Within r2SCAN, CuCoSb2O7 (space group C2) (at 8 GPa) is found to have a magnetic moment per atom of 0.36 μB/atom.
Within r2SCAN, Ru8Cu (space group I4/mmm) is found to have a volumetric mass density of 12.01 g cm⁻³, a mean NN distance of 2.622 Å, a unit cell dimension a of 8.013 Å, a lattice constant c of 3.755 Å and an average distance from the Ru site to its 12 nearest neighbors of 2.663 Å.
Within r2SCAN, V5W3Pd4 (space group I4mm) (I4mm order with 33% unlike pairs) is found to have an electronic DOS in a window of about ±0.4 eV centered on the Fermi energy of 0.770 states/eV per atom and a relative energy vs. the I4mm ordering with 50% heteroatomic pairs of -31.48 meV atom⁻¹.
Within LDA, TaSn2Pt2Se10 (space group C2/m) is found to have a calculated energy band gap of 0.00 eV.
Within AM05, BaHfN2O8 (space group P-3m1) (remark: doubtful: it includes the strain energy of another functional's geometry) is found to have an enthalpy of formation of -1.51 eV atom⁻¹.
Within HSE06+D3(BJ), TaCoTe2 (space group P21/c) (at 6 GPa) is found to have a calculated energy band gap of 0.00 eV.
K2BaMnV2O8 (space group P-3m1) (+2% equibiaxial strain in (11-20)) was studied in r2SCAN (remark: doubtful: the result may have an error that comes from the set-up or the analysis), where its electron band mass equals 1.91 m₀.
CaB4O7 (space group Cmcm) (+3.6% biaxial strain in the (001) plane) was studied in r2SCAN, where its direction-averaged hole mass mh (harmonic mean) equals 2.598 m₀, its strain-induced change in total energy equals 23.84 meV atom⁻¹ and its average in-plane stress (tensile positive) equals 10.17 GPa.
Within PBEsol+SOC, Fe2Ru9Cu (space group P4/mmm) (+1.5% equibiaxial strain in (001)) is found to have a magnetic moment per atom of 0.09 μB/atom.
CS2 (space group Pa-3) was studied in PET-OMAD-S (machine-learned potential) (remark: doubtful: it includes the strain energy of another functional's geometry), where its E − E(Cmce) equals 1218 meV atom⁻¹.
Au7Si2 (space group P-3m1) was studied in BEEF-vdW, where its electronic DOS in a window of about ±0.2 eV centered on the Fermi energy equals 0.338 states/eV per atom.
Within HSE06, V7Ru (space group I4/mmm) (-4.5% strain along the [001] axis, no transverse cell relaxation) is found to have an electronic DOS in a window of about ±0.2 eV centered on the Fermi energy of 0.702 states/eV per atom, a strain-induced change in total energy of 26.04 meV atom⁻¹ and a uniaxial stress (+ tensile, − compressive) of -16.08 GPa.
Within PBEsol, Ba6Mo2N6O (space group R-3) is found to have an electron band mass of 1.31 m₀.
Within optB86b-vdW, AsSe2 (space group R-3m) is found to have an average volume per atom of 23.0 Å^3/atom.
Within r2SCAN, AgCu2O4 (space group Imma) (-1.5% biaxial strain in the (010) plane) is found to have an electronic DOS in a window of about ±0.4 eV centered on the Fermi energy of 0.433 states/eV per atom, a strain-induced change in total energy of 2.919 meV atom⁻¹ and an average in-plane stress (tensile positive) of -2.170 GPa.
Within HSE06, MgTiGa2 (space group P4/mmm) is found to have a minimum optical phonon frequency ω_min at the Γ point (imaginary modes negative) of 150.9 cm^-1.